First-principles data

## clean iridium (111) surface, ordered monolayer of the phosphonic acid C18H39O3P (R-PO(OH)2 → RPO3H* + ½ H2, R = octadecyl), packing density 3.93 molecules/nm², 1 per supercell
BEEF-vdW on rev-vdW-DF2 geometries results
remark: not checked against measurements
bare-substrate work function: 5.71 eV

## bare (100) surface of TiC, ordered monolayer of the thiol C4H10S (R-SH → RS* + ½ H2, R = butyl), packing density 5.36 molecules/nm², 1 per supercell
optB88-vdW on rev-vdW-DF2 geometries results
remark: not checked against measurements; noisy by about 0.05 eV
bare-substrate work function: 4.69 eV

## clean platinum (111) surface, ordered monolayer of the carboxylic acid C12H24O3 (R-COOH → RCOO* + ½ H2, R = 11-hydroxyundecyl), packing density 5 molecules/nm², 1 per supercell
optB88-vdW on rev-vdW-DF2 geometries results
remark: not checked against measurements; noisy by about 0.05 eV
bare-substrate work function: 5.99 eV

## bare Cu(110), ordered monolayer of the amine C8H19N (R-NH2 → RNH2*, R = octyl), 3.72 molecules per nm², 1 per cell
rev-vdW-DF2 results
remark: not checked against measurements
bare-substrate work function: 4.73 eV

## bare Ag(111), ordered monolayer of the amine C8H19N (R-NH2 → RNH2*, R = octyl), 3.97 molecules per nm², 2 per cell
r2SCAN+rVV10 on rev-vdW-DF2 geometries results
remark: not checked against measurements
bare-substrate work function: 4.53 eV

## clean nickel (111) surface, ordered monolayer of the thiol C12H26S (R-SH → RS* + ½ H2, R = dodecyl), packing density 4.81 molecules/nm², 1 per supercell
optB88-vdW on rev-vdW-DF2 geometries results
remark: not checked against measurements; noisy by about 0.05 eV
bare-substrate work function: 5.39 eV

## bare Ta(110), ordered monolayer of the phosphonic acid C12H24F3O3P (R-PO(OH)2 → RPO3H* + ½ H2, R = 12,12,12-trifluorododecyl), 3.72 molecules per nm², 2 per cell
optB88-vdW on rev-vdW-DF2 geometries results
remark: not checked against measurements; noisy by about 0.05 eV
bare-substrate work function: 4.98 eV

## bare Al(111), ordered monolayer of the phosphonic acid C12H27O3P (R-PO(OH)2 → RPO3H* + ½ H2, R = dodecyl), 4.84 molecules per nm², 1 per cell
optB88-vdW on rev-vdW-DF2 geometries results
remark: not checked against measurements; noisy by about 0.05 eV
bare-substrate work function: 4.26 eV

## bare (110) surface of RuO<sub>2</sub>, ordered monolayer of the amine C6H7N (R-NH2 → RNH2*, R = phenyl), packing density 5.1 molecules/nm², 2 per supercell
r2SCAN+rVV10 on rev-vdW-DF2 geometries results
remark: not checked against measurements; r2SCAN+rVV10's magnetism here may be an artefact
bare-substrate work function: 5.61 eV

## bare Pd(111), ordered monolayer of the thiol C10H5F17S (R-SH → RS* + ½ H2, R = 1H,1H,2H,2H-perfluorodecyl), 3.81 molecules per nm², 1 per cell
optB88-vdW on rev-vdW-DF2 geometries results
remark: not checked against measurements; r2SCAN+rVV10's magnetism here may be an artefact; noisy by about 0.05 eV
bare-substrate work function: 5.59 eV